Calculated properties

- Heusler LiNi2Ge (Fm-3m), (110) surface: r2SCAN surface energy 1.2 J/m²
- HfSb<sub>2</sub> (hafnium antimonide) (C2/m): r2SCAN bulk modulus 81 GPa
- Ba1 O4 Sr1 (P-1): r2SCAN theoretical least direct gap 3.57 eV
- beta-V<sub>2</sub>O<sub>5</sub> (P2<sub>1</sub>/m): r2SCAN+rVV10 (remark: no self-trapped carrier was found) electron self-trapping energy 0.00 eV, self-trapping energy of an electron on a metal or metalloid 0.00 eV
- TaW30N48 (P-31m): r2SCAN magnetic moment 0.0 μB per atom
- Au1 Ba4 Bi1 Ga6 S6 Se10 (Pm): r2SCAN density 4.84 g/cm³, energy above competing phases 80 meV/atom, cohesive energy 3.79 eV/atom
- KTi2N3 (Cmc21, orthorhombic): r2SCAN magnetic moment 0.0 μB per atom
- Gd1 Mn8 O48 Se8 Sr7 (P1): r2SCAN+U volume 12 Å³ per atom